| Crystal | Space group | System | Method | Remark | Highest-frequency Γ mode without LO–TO splitting [cm-1] |
|---|---|---|---|---|---|
| CuPS3 | P42/mnm | +3.6% uniaxial strain along [001] | r2SCAN+D4 | without LO-TO splitting | 568 |
| cubic TiRhCoZn | F-43m, No. 216 | 20 GPa | r2SCAN | without LO-TO splitting | 295 |
| orthorhombic CuGeTe | Pmn21, No. 31 | - | PBEsol | without LO-TO splitting | 200 |
| rhombohedral InAl3As2Sb2 | R3m, No. 160 | +1.5% equibiaxial strain in (0001) | PET-OMAD-S (machine-learned potential) | without LO-TO splitting | 345 |
| Y3Au2Ga | P4/mmm | +1.5% uniaxial strain along [100], other dimensions held | HSE06 | without LO-TO splitting | 169 |
| tetragonal Cs2KRbSe2 | P-4m2, No. 115 | cell parameters taken from Cs2KRbTe2 | r2SCAN | without LO-TO splitting | 86 |
| Mg4SnSiO8 | I-4 | - | rigid-ion Morse (force field) | without LO-TO splitting | 839 |
| rhombohedral NiSiO3 | R-3, No. 148 | -0.75% [0001] uniaxial strain | r2SCAN | without LO-TO splitting | 795 |
| orthorhombic HfTiPt2W2 | Imm2, No. 44 | - | HSE03 | without LO-TO splitting | 257 |
| tetragonal AgNi2AlO4 | I-42m, No. 121 | - | PBEsol | without LO-TO splitting | 708 |
| orthorhombic SnSi7 | Pmm2, No. 25 | - | PBEsol | without LO-TO splitting | 496 |
| rhombohedral MgHgZn3S5 | R3m, No. 160 | - | PET-MAD-S 1.6 (machine-learned potential) | without LO-TO splitting | 395 |